{"compound": "yttrium gallium nitride YGa5N6", "space_group": "P-3m1", "method": "GGA-PBEsol", "average volume per atom [Å³ per atom]": 10.2}
{"compound": "GeO6Pb2Zr", "space_group": "Amm2", "system": "under biaxial strain of -2.4% in the (100) plane", "method": "revPBE", "average volume per atom [Å³ per atom]": 14.0}